Calculated properties

vdW-DF2 predicts that In4CuY5 (110) (space group P4/mmm) (film 7.4 angstroms in thickness) (remark: doubtful: it includes the strain energy of another functional's geometry) has a surface energy of 0.72 J/m2. EAM (force field) predicts that MoW2 (110) (space group I4/mmm) (film 11.1 angstroms in thickness) has a surface energy of 2.43 J/m2. r2SCAN+SOC predicts that HgCsBrI2 (001) (space group P21/m) (film 8.2 angstroms in thickness) (remark: doubtful: it includes the strain energy of another functional's geometry) has a surface energy of 0.06 J/m2. As measured, V (bcc, Im-3m) has a mean surface energy of 2.5 J/m². DFT (PBEsol) predicts that V (001) (space group Pm-3n) (film 4.1 angstroms in thickness) has a surface energy of 2.95 J/m2. r2SCAN+SOC predicts that ZnCsAs (010) (space group C2/m) (film 4.2 angstroms in thickness) (remark: doubtful: it includes the strain energy of another functional's geometry) has a surface energy of 0.51 J/m2. HSE06 hybrid DFT predicts that PtPdRb2O4 (010) (space group Amm2) (film 12.1 angstroms in thickness) (remark: doubtful: it includes the strain energy of another functional's geometry) has a surface energy of 0.17 J/m2. HSE06 hybrid DFT predicts that the (11-20) surface of CoCu3In6 (space group P3m1) (8.9 Å film) (remark: doubtful: it includes the strain energy of another functional's geometry) has a surface energy of 0.74 J/m2. PET-MAD-S 1.6 (machine-learned potential) predicts that ScKSe2 (11-20) (space group R3m) (film 13.8 angstroms in thickness) has a surface energy of 0.55 J/m2. HSE06 hybrid DFT gives PbK2SeTe (010) (space group P21/m) (film 13.5 angstroms in thickness) a surface energy of 0.20 J/m2. HSE06 hybrid DFT gives the (10-10) surface of WCo5 (space group P-62m) (15.1 Å film) (remark: doubtful: it includes the strain energy of another functional's geometry) a surface energy of 1.53 J/m2. HSE06 hybrid DFT gives the (110) surface of Rh2CoSe6 (space group C2/m) (7.2 Å film) (remark: doubtful: it includes the strain energy of another functional's geometry) a surface energy of 1.22 J/m2. PET-MAD-S 1.6 (machine-learned potential) gives PtCs2F6 (11-20) (space group P-3m1) (film 6.2 angstroms in thickness) a surface energy of 0.37 J/m2. r2SCAN+D3(BJ)-ATM gives Cs2TeI4 (101) (space group I4/mmm) (film 19.3 angstroms in thickness) a surface energy of 0.11 J/m2. HSE06 hybrid DFT gives the (101) surface of MgV2Ir3 (space group P4/mmm) (8.2 Å film) (remark: doubtful: it includes the strain energy of another functional's geometry) a surface energy of 2.38 J/m2. HISS predicts that Pt3CoFe2 (001) (space group P2/m) (film 13.0 angstroms in thickness) (remark: doubtful: it includes the strain energy of another functional's geometry) has a surface energy of 1.56 J/m2. DFT (PBEsol) predicts that NiNbTa (010) (space group Fddd) (film 6.3 angstroms in thickness) has a surface energy of 2.80 J/m2.